Computed values

Crystal & Space group & Method & Result \\
\hline
HfZrO2S2 & P21, No. 4 & DFT (r2SCAN) & volumetric mass density 6.55 g/cm^3; energy relative to competing phases 0 meV atom⁻¹; cohesive energy Ec 6.74 eV atom⁻¹ \\
Hf2Tl2N & P-3m1, No. 164 & DFT (r2SCAN) & volumetric mass density 13.57 g/cm^3; energy relative to competing phases 203 meV atom⁻¹; cohesive energy Ec 4.95 eV atom⁻¹; DOS at the Fermi level 0.65 per eV per atom \\
MnInCr4Se8 & F-43m, No. 216 & DFT (r2SCAN) & volumetric mass density 5.32 g/cm^3; energy relative to competing phases 13 meV atom⁻¹; cohesive energy Ec 3.67 eV atom⁻¹; DOS at the Fermi level 0.39 per eV per atom \\
Rh2(TeO3)3 & P63/m, No. 176 & DFT (r2SCAN) & volumetric mass density 4.53 g/cm^3; energy relative to competing phases 21 meV atom⁻¹; cohesive energy Ec 4.07 eV atom⁻¹ \\
ordered Mg0.75Cd0.25S & Pmn21, No. 31 & r2SCAN+rVV10 & volumetric mass density 2.83 g/cm^3; energy relative to competing phases 36 meV atom⁻¹; cohesive energy Ec 3.81 eV atom⁻¹ \\
Sc6Rh16Si7 & Fm-3m & DFT (r2SCAN) & volumetric mass density 8.25 g/cm^3; energy relative to competing phases 28 meV atom⁻¹; cohesive energy Ec 5.98 eV atom⁻¹; DOS at the Fermi level 0.60 per eV per atom \\
HgGaS2Cl & Pca21, No. 29 & r2SCAN+rVV10 & volumetric mass density 5.02 g/cm^3; energy relative to competing phases 22 meV atom⁻¹; cohesive energy Ec 2.97 eV atom⁻¹ \\
Ti6PdAu & Pm-3 & DFT (PBEsol) & volumetric mass density 7.76 g/cm^3; energy relative to competing phases 2 meV atom⁻¹; DOS at the Fermi level 1.10 per eV per atom \\